First-principles data

r2SCAN gives CuPt4Sc5 in No. 123 a heat of formation of -1.1 eV/atom.
r2SCAN+rVV10 predicts that Bi5ZrY3 in No. 193 has a heat of formation of -0.8 eV/atom.
r2SCAN+rVV10 gives LiTlThCl6 in P-31c a heat of formation of -2.1 eV/atom.
r2SCAN predicts that GaZnPtMn in No. 119 has a heat of formation of -0.5 eV/atom.
r2SCAN predicts that FeVNb2 in No. 123 has a heat of formation of 0.0 eV/atom.
r2SCAN gives Zr2ON2 in No. 9 a heat of formation of -2.3 eV/atom.
r2SCAN gives SnRb2Ge3O9 in No. 176 a heat of formation of -1.9 eV/atom.
r2SCAN gives In3Ni12Ta in No. 123 a heat of formation of -0.1 eV/atom.
r2SCAN+rVV10 predicts that PbAgAsTe3 in No. 11 has a heat of formation of -0.1 eV/atom.
r2SCAN predicts that BaSeO4 in No. 14 has a heat of formation of -1.9 eV/atom. In experiments on BaSeO4 (Pnma), the formation enthalpy is -1144 kJ/mol (single crystal, 298 K, solution calorimetry).
r2SCAN predicts that Ni4YbAs2 in No. 136 has a heat of formation of -0.6 eV/atom.
r2SCAN predicts that Au2IrMg3La3 in No. 189 has a heat of formation of -0.7 eV/atom.
r2SCAN predicts that Zr4N5 in No. 87 has a heat of formation of -1.8 eV/atom.
r2SCAN predicts that TlCeP2S6 in P21/c has a heat of formation of -1.0 eV/atom.
r2SCAN predicts that Sn2AgCuBa in No. 119 has a heat of formation of -0.4 eV/atom.
r2SCAN predicts that ZnMgSc in No. 189 has a heat of formation of -0.2 eV/atom.